Simulation summary

When an ordered monolayer of the sulfonic acid C4H10O3S (R-SO3H → RSO3* + ½ H2, R = butyl) on Cu(100) (clean surface) is calculated with optB88-vdW on rev-vdW-DF2 geometries (remark: this kind of calculation missed its lab check), the packing density with the lowest energy per molecule (out of 3.94, 4.51 and 5.26) is 4.51 molecules/nm².

When the reaction Zr(NMe2)4 → Zr(NMe2)3* + NMe2* (dissociative adsorption) on pristine TiN(100) surface (1.16 nm² slab cell) is calculated with r²SCAN+rVV10 (remark: not checked against measurements; its electronic state is in doubt), the adsorption energy before reaction (negative if bound) is -3.19 eV, the reaction energy (from the separated reactants to the product) is -2.65 eV and the reaction energy (from the separated reactants to the product, at the best site found) is -2.71 eV.